Calculated properties

According to transition-state theory on rev-vdW-DF2//r2SCAN+rVV10, the reaction HfCl4 → HfCl3* + Cl* at a full inhibitor layer of trimethoxy(propyl)silane (bound by Si(nPr)(OMe)3 → SiC6H15O3* + ½ H2; 1.9 per nm²) on clean Ru(0001) (1.57 nm² periodic slab, gas held at 10 Pa) (remark: not checked against measurements; from a constrained structure, not a true saddle; the inhibitors move aside, over an unknown barrier; the top may be a constrained point on the way into the layer; with estimated vibrations) has a Arrhenius activation energy of the reaction from the adsorbed state (250 °C) of 0.84 eV, a log10 of the rate constant of the reaction from the adsorbed state in s⁻¹ (250 °C) of 5.4, a log10 of the reverse rate constant in s⁻¹ (250 °C) of -3.1 and a log10 of the reaction probability per collision (250 °C) of -5.3.
At the HSE06 on r2SCAN geometries level, an O atom (bonded to 1 In and 3 Zn at 1.96 to 2.20 Å) in a-InGaZnO4 model prepared by cooling at 3 K/ps (quenched sample no. 7, free of defects) (remark: such values missed their lab check; a learned potential made the glass) shows a quadrupole coupling C_Q of ¹⁷O of -2.15 MHz.
At the ωB97M-V without VV10//ωB97X-D3(BJ) level, gaseous HfCl(NH3) (name: amminechlorohafnium) (remark: not checked against measurements) shows a mean static electronic polarizability of 18.1 Å³.
According to r2SCAN + transition-state theory with a kT/h prefactor, a Si dangling bond (backed by three Si) near the interface of HfO2 on Si(001) (0.7 Å into the Si from interface 2, the lower (001) face of Si against HfO2, total charge +1, reaction: Si-H → bare Si + H in a nearby bond) (remark: one path at one site in one model; the atom ends bonded to another, not bare; the products have a lower arrangement; a carrier stays in the bands, so the reacting atoms have another charge; the same calculation in HSE06 missed its lab check) has a log10 of the zero-point-corrected reverse rate per second (at 125 °C) of 6.9 and a log10 of the zero-point-corrected reverse rate per second (at 400 °C) of 9.6.
At the r2SCAN+rVV10 level, the reaction C2H2(g) → C2H2* (addition to dangling bonds; one C atom bonds to the bare site) at a bare C atom at a step's edge on otherwise H-covered 4H-SiC(0001) with bilayer steps (a neighbouring C bears H, 2.62 nm² cell) shows a C-C distance at the transition state (a bond that the reaction forms) of 2.26 Å and a lower bound on the transition state's imaginary frequency of 377 cm-1.
According to r2SCAN+rVV10, Gd-doped layered hexagonal GaN (16.7% of cation sites, layers held flat) (wz (0001) in-plane lattice, ε∥ = -1%, 1 SQS, Ga40Gd8N48) (remark: not checked against measurements) has an energy relative to the wurtzite film of 501.6 meV per formula unit.
According to HSE06-D3//r2SCAN+rVV10, pyrrole adsorbed on bare α-Al2O3(0001) (molecularly adsorbed at 0.73 per nm²) has an adsorption energy (negative if bound) of -1.50 eV.
According to r2SCAN+rVV10, one H2O molecule in SiO2 with an amorphous structure (static geometry at the minimum-energy site of one simulation cell, centre 2.75 Å from the closest atom of the guest-free glass, closest contact H···O = 1.89 Å) (remark: a learned potential made the glass) has a harmonic wavenumber of the guest with the glass held still (7th highest mode) of 220 cm-1, a harmonic wavenumber of the guest with the glass held still (8th highest mode) of 130 cm-1 and a harmonic wavenumber of the guest with the glass held still (9th highest mode) of 110 cm-1.
According to B2GP-PLYP-D3(BJ)//ωB97X-D3(BJ), gaseous SnH(OMe)2 (name: hydridodimethoxotin) (remark: not checked against measurements) has a vertical ionization energy of 8.21 eV, an adiabatic ionization energy of 7.28 eV, a vertical electron affinity of 1.78 eV, an adiabatic electron affinity of 2.54 eV and an anion vertical detachment energy of 3.19 eV.
According to r2SCAN meta-GGA, calcium incorporated on the aluminum sublattice (CaAl) in 2H-AlN (spin magnetic moments of 2 and 1 μB in charge states +1 and 0, respectively) (remark: this method missed its lab check) has a transition level above valence band (+1/0) of 0.04 eV and a transition level below conduction band (+1/0) of 4.87 eV.
According to ωB97X-D3(BJ), gaseous NbCl4(NHMe)⁻ (doublet, anion of: tetrachloro(methylamido)niobium) has a shortest Nb-Cl distance (center to ligand) of 2.355 Å, a longest Nb-Cl distance (center to ligand) of 2.435 Å, a Nb-N distance of 1.941 Å, a smallest Cl-Nb-Cl angle of 90 degrees, a largest Cl-Nb-Cl angle of 179 degrees and a smallest Cl-Nb-N angle of 86 degrees.
At the r2SCAN + SOC + Boltzmann transport with a constant relaxation time level, D024 TiPd3 (P63/mmc, #194) (r2SCAN-relaxed structure) (remark: the same calculation in r2SCAN missed its lab check on Hall coefficients for a constant mean free path) shows an ordinary weak-field Hall coefficient at 295 K (negative if electron-like) (field along a) of 25.1 ×10⁻¹⁰ m³/C, an ordinary weak-field Hall coefficient at 295 K (negative if electron-like) (field along c) of 40.7 ×10⁻¹⁰ m³/C and an ordinary weak-field Hall coefficient at 295 K (negative if electron-like) (averaged over directions) of 30.3 ×10⁻¹⁰ m³/C.